- amorphous Ga-Zn oxide (Ga:Zn = 1:1), O atom (bonded to 3 Ga; 3.68 Å from the defect) at an O vacancy holding two H (charge +2; as one H on metal and a hydroxyl; the missing O was bonded to 2 Ga and 2 Zn; nearest metals Ga at 1.8 Å, Zn at 2.6 Å, Zn at 2.9 Å, Ga at 3.0 Å and Zn at 3.1 Å): LAK on r2SCAN geometries (remark: such values missed their lab check; a learned potential made the glass) quadrupole coupling C_Q of ¹⁷O 5.10 MHz
- gaseous CoBr3, name: cobalt tribromide: r2SCAN-D4//ωB97X-D3(BJ) (remark: not checked against measurements; not a one-electron transition, so may not be a spectrum's first strong band) vertical electron affinity 3.54 eV, anion vertical detachment energy 4.04 eV
- a-HfO₂ with a surface OH coverage of 6.7 per nm², reaction O-[C4H12NSi]* + Hf(MeCp)2Me(OMe) → O-Hf(MeCp)2(OMe)* + [C4H12NSi]Me (Hf(MeCp)2Me(OMe) = methoxo(methyl)bis(methylcyclopentadienyl)hafnium) at a full inhibitor layer of bis(dimethylamino)dimethylsilane (bound by SiMe2(NMe2)2 + H* → SiC4H12N* + C2H7N; 1.7 per nm²), less one molecule per cell,, supercell area of 1.19 nm²: r2SCAN+rVV10 (remark: an unconfirmed saddle; one patch of a glass that a learned potential made; other bonds change too) Bader charge of the reacting O atom at the transition state -1.55 e, Bader charge of the reacting Si atom at the transition state 2.96 e, Bader charge of the reacting Hf atom at the transition state 2.35 e, Bader charge of the reacting C atom at the transition state -0.52 e
- monolayer SnSe in the SnS structure, under -4% biaxial strain, relaxed from a polar initial structure: DFT (LDA) (remark: not checked against measurements; it has no polar well) valence band maximum relative to the vacuum above -4.406 eV, conduction band minimum relative to the vacuum above -3.514 eV
- isolated system of one neutral yttrium atom and one neutral hafnium atom, pair energy minus the sum of the isolated-atom energies, lowest state found: scalar-relativistic ωB97M-V (remark: not checked against measurements; lacks spin-orbit coupling, which matters here) interaction energy (1.8 Å apart) 5.847 eV, interaction energy (2 Å apart) 1.397 eV, interaction energy (2.2 Å apart) -0.163 eV, interaction energy (2.4 Å apart) -0.752 eV
- otherwise H-passivated Si(001)-(2×1) surface, band of the Ge-H stretch of GeH2 bonded to two Si (the lower in wavenumber of 2 such; one mode per cell) at the reacting site before the step Cl* + H* → HCl(g) (with one atom from each of two neighbouring top atoms that aren't dimerised (SiH-Cl and GeH-H); each site atom also has an outer H), simulation cell of 2.4 nm²: rev-vdW-DF2 (remark: not checked against measurements) infrared intensity (per cell, field normal to the surface) 4.9 km/mol
- beta-Ga2O3 in C2/m, Fe on Ga's site next to interstitial H, charge +1, spin 5/2, on the Ga site with 6 O at a mean 2.00 Å, about Cs symmetry, nucleus: O with 3 Ga at 1.87 to 2.10 Å and 1 Fe at 1.97 Å, 1.97 Å from the atom with the most spin: r2SCAN on HSE06 geometries quadrupole coupling eQVzz/h of ¹⁷O -2.38 MHz, net spin on the atom (in its Voronoi cell) 0.138 electrons
- PtHg₄ in Im-3m, r2SCAN lattice parameters and atomic positions: LAK + Boltzmann transport with a constant mean free path (remark: not checked against measurements) transverse orbital magnetoresistance Δρ/ρ (averaged over three axes, with field times mean free path at 100 T nm) 2.5 %, transverse orbital magnetoresistance Δρ/ρ (averaged over three axes, with field times mean free path at 1000 T nm) 110 %, longitudinal orbital magnetoresistance Δρ/ρ (averaged over three axes, with field times mean free path at 100 T nm) 1.4 %, longitudinal orbital magnetoresistance Δρ/ρ (averaged over three axes, with field times mean free path at 1000 T nm) 25 %
- β-Si3N4(0001) with 6.0 F and 6.0 NH per nm², recoil ejection of SiF from the surface, kick 25° from the outward normal at a random open azimuth to the group SiF as a whole, which has 3 Si-N bonds to the surface and whose Si lies 1.28 Å below the highest atom, 1.50 nm² cell at 0 K: HSE06 on r2SCAN geometries (remark: not checked against measurements) frozen-atom removal energy (to take neutral SiF far away with every atom frozen) 13.37 eV
- InGaZnO₄ in P2/m, complex formed by aluminum substituting for gallium and silicon substituting for gallium, Ga and Zn ordered in rows, charge +1, atom: Si with 4 O at 1.63 to 1.67 Å, part of the defect: PBEsol ΔSCF on r2SCAN geometries (remark: such values missed their lab check; the frozen core may make Si's shifts 10 to 20% too large) core-level Si 2p binding-energy shift (relative to Si on Ga's site at charge +1) -0.02 eV
- cyclo[C(CH₃)CH₂CH₂CH₂CH] adsorbate on PtSi(011) with Si termination (axes b < a < c): rev-vdW-DF2 shortest bond from adsorbate C to surface Si 1.94 Å, longest C-C bond length within the adsorbate 1.59 Å
- Li₂Ni₁₂P₇ in P-6, r2SCAN lattice parameters and atomic positions: HSE06 + Boltzmann transport with a constant mean free path (remark: not checked against measurements) transverse orbital magnetoresistance Δρ/ρ (averaged over three axes, with field times mean free path at 100 T nm) 1.8 %, transverse orbital magnetoresistance Δρ/ρ (averaged over three axes, with field times mean free path at 1000 T nm) 63 %, longitudinal orbital magnetoresistance Δρ/ρ (averaged over three axes, with field times mean free path at 100 T nm) 0.84 %, longitudinal orbital magnetoresistance Δρ/ρ (averaged over three axes, with field times mean free path at 1000 T nm) 21 %
- missing O atom with N added, near the boundary of amorphous Al₂O₃ on amorphous InGaZnO₄, 2.5 Å from interface 2 on the amorphous InGaZnO₄ side: HISS (remark: one site in one model; not checked against measurements) binding energy (positive if bound) relative to a free N atom (charge 0 before and after) 3.60 eV
- uncovered (111) face of CoSi₂ with a terminal silicon–cobalt–silicon trilayer, O atom (bonded to C, and to Si of the surface; O-C 1.28 Å, O-surface Si 1.82 Å) of intact adsorbed W(CO)6, adsorbed at a surface density of 0.91 × 10¹⁴ per cm²: RPBE ΔSCF on r2SCAN+rVV10 geometries (remark: its lab check passed, but had no case like this; partly dissociated, with a bond stretched by over 18%; at best metastable, as a reacted form is lower) core-level O 1s binding energy (from the Fermi level, calibrated to one measured line) 532.07 eV
- gas-phase dissociative electron attachment e⁻ + Zr(OiPr)2 → Zr(OiPr) + OiPr⁻: r2SCAN-D4//ωB97X-D3(BJ) (remark: not checked against measurements; a ground state's spin is unsure) thermochemical threshold energy at 0 K 3.28 eV
- reaction TaH2Cp2* → TaH2(Cp)* + (Cp)* on Si-terminated TaSi2(10-12): rev-vdW-DF2 (remark: the barrier may be far too high, as the path may not begin at the reactant's lowest pose) Ta-C distance in the transition state (breaking bond) 3.22 Å, magnitude of the transition state's imaginary frequency (rigid slab) 27 cm-1, net Bader charge on the adsorbate in the transition state -0.61 e, zero-point correction to the forward barrier -0.06 eV
- aqueous equilibrium [MoOCl(OH)3(H2O)]⁻ ⇌ [MoO2Cl(OH)2]²⁻ + H2O + H⁺: PBE0-D3(BJ)/SMD//B3LYP-D4 with 12 explicit outer waters (remark: the same calculation in ωB97M-V/SMD missed its lab check; the method's mean absolute error on like measurements is 2.2 log units) pKa at 25 °C 8.5
- clean GaP(110) surface, reaction Mg (adatom) + Ga (top layer) → Mg (top layer) + Ga (adatom) (an adatom's exchange into the top layer), surface supercell of 1.25 nm²: r2SCAN+rVV10 zero-point correction to the activation barrier -0.02 eV, zero-point correction to the reaction energy -0.01 eV
- SiH₂Cl₂ + SiF₂ → SiH₂ClSiClF₂ (insertion, gas phase): ωB97M-V//ωB97X-D3(BJ) reaction enthalpy at 298 K -112.4 kJ/mol, Gibbs energy of reaction at 100 °C and 1 bar -54.3 kJ/mol, Gibbs energy of reaction at 200 °C and 1 bar -38.1 kJ/mol, Gibbs energy of reaction at 300 °C and 1 bar -22.1 kJ/mol, Gibbs energy of reaction at 400 °C and 1 bar -6.1 kJ/mol
- (110) face of bare tungsten, ordered monolayer of the phosphonic acid C18H39O3P (R-PO(OH)2 → RPO3* + H2, R = octadecyl), 3.54 × 10¹⁴ molecules/cm², 1 per cell: optB88-vdW on rev-vdW-DF2 geometries (remark: not checked against measurements; noisy by about 0.05 eV) work function of the uncoated surface 5.06 eV
- amorphous InGaZnO_x (In/Ga/Zn molar ratio 1/3/6), O atom (bonded to 1 In and 2 Zn; 2.85 Å from the defect) at interstitial H (charge -1; as H on metal; nearest metals Zn at 1.7 Å, In at 1.8 Å, In at 2.7 Å, Zn at 3.3 Å and In at 3.4 Å): DFT-r2SCAN (remark: such values missed their lab check; a learned potential made the glass; usually not the lowest form at this charge) quadrupole coupling C_Q of ¹⁷O 5.43 MHz, field-gradient asymmetry η 0.31
- Σ97 (978)[11-2] symmetric tilt grain boundary in bcc Mo: DFT-r2SCAN (remark: this method missed its lab check) grain boundary energy 2.137 J/m², excess volume per area 0.26 Å
- isolated system of one neutral potassium atom and one neutral arsenic atom, energetically lowest electronic state obtained: scalar-relativistic r2SCAN highest occupied orbital energy (0.2 Å apart) -4.27 eV, highest occupied orbital energy (0.25 Å apart) -4.74 eV, highest occupied orbital energy (0.3 Å apart) -5.40 eV, highest occupied orbital energy (0.35 Å apart) -5.55 eV, highest occupied orbital energy (0.4 Å apart) -4.75 eV, highest occupied orbital energy (0.45 Å apart) -3.77 eV
- gas-phase dissociative electron attachment e⁻ + HNEtMe → C2H5⁻ + NHMe, parent molecule: ethylmethylamine: B2GP-PLYP-D3(BJ)//ωB97X-D3(BJ) (remark: not checked against measurements) thermochemical threshold energy at 0 K 3.69 eV
- periclase (MgO), manganese substituting for magnesium, most stable configuration of each charge state: DFT-HSE06 (remark: not checked against measurements) relaxation volume (charge 0) 3.7 Å³
- As dangling bond (back-bonded to two Ga) near the Al₂O₃/As-terminated GaAs(001) interface, 0.7 Å into the GaAs from interface 1, the upper As-terminated (001) face of GaAs against Al2O3, total charge +1, reaction: As-H + H in a bond of the channel → bare As + H2: DFT-r2SCAN (remark: one path at one site in one model; the bonds that change differ from those named; an end point may not be fully relaxed; a higher saddle may be missing; more than one step, with one saddle converged; the path dips below its start; the reactants have a lower arrangement; not checked against measurements) forward barrier 0.70 eV
- PF₃ overlayer on CoAl(110) with both Al and Co exposed, A = 0.91 nm²: r2SCAN+rVV10//rev-vdW-DF2 (remark: not checked against measurements; a forced packing, past saturation; the slab's lower magnetic state isn't used) mean adsorption energy per adsorbate (negative if bound) (6.6 per nm²) -1.66 eV
- polar orthorhombic (Pca21) HfO2 with Lu on 3.12% of the cation sites and Nb on 3.12% of the cation sites, stress-free, one quasi-random Hf30LuNbO64 cell, uniform polarization reversal with the polar and spacer layers swapping roles: DFT (LDA) (remark: not checked against measurements; another path to the same state is lower) switching barrier 130.7 meV per formula unit
- pristine C54-TiSi₂(001), reaction [C5H4N]* + HfCl4 → Cl* + [C5H4N]HfCl3* at a full inhibitor layer of pyridine (bound by pyridine → C5H4N* + H*; 3.8 per nm²), less one molecule per cell,, 1.57 nm² surface unit cell, gas-phase pressure of 10 Pa: transition-state theory on r2SCAN+rVV10 (remark: not checked against measurements; from a constrained structure, not a true saddle; the product can fall back, so it assumes a further step that takes 1 s; the slab has a lower form; the top may be a constrained point on the way into the layer; with estimated vibrations) log10 of the net rate per site in s⁻¹, ignoring competing reactions (150 °C) -14.6, log10 of the net rate per site in s⁻¹, ignoring competing reactions (250 °C) -14.4, log10 of the net rate per site in s⁻¹, ignoring competing reactions (350 °C) -14.3
- single extra Al atom in B- and P-containing silicate glass (BPSG) with 3 B and 2 P per 14 Si, q = +2, midgap Fermi level, mean over the most stable site in each supercell: DD-PBE0 on r2SCAN geometries (remark: not checked against measurements; the glass is a bond-switching model; charge or spin leaves the guest in some cells) solution energy (against a free Al atom) -3.77 eV
- AlMe2Cl adsorbed on GaAs(110), with one OH on each top Ga and one H on each top As, coverage 0.74 per nm², intact: rev-vdW-DF2//r2SCAN+rVV10 (remark: not checked against measurements; counts from the monomer, though the vapour can be largely dimers; the surface is metastable, as it has a lower form; at best metastable, as a reacted form is lower in r2SCAN+rVV10) adsorption energy (negative if bound) -1.75 eV
- gaseous RhCl4⁻, anion of: rhodium tetrachloride: ωB97M-V//ωB97X-D3(BJ) ground-state spin multiplicity 3